According to GGA-PBEsol, the scandium zinc germanide Sc₂Zn₃Ge in R3̄m has a resistivity–mean free path product in the basal plane of 12.30 10⁻¹⁶ Ω m², a ρλ along the c-axis of 14.97 10⁻¹⁶ Ω m², a Poisson's ratio ν_H in the Hill approximation of 0.253, an aggregate compressional wave velocity V_P of 5.289 km/s, a polycrystalline shear wave velocity of 3.042 km/s and a θ_D from the mean sound velocity of 396.5 K.
At the HISS level, the rhodium gallium sulfide RhGaS in Pmn2₁ (+1% uniaxial deformation along [010]) shows a computed E_g (direct) of 1.210 eV, an E_strained − E_unstrained of 1.035 meV atom⁻¹ and a longitudinal stress in uniaxial tension (+) or compression (−) of 2.096 GPa.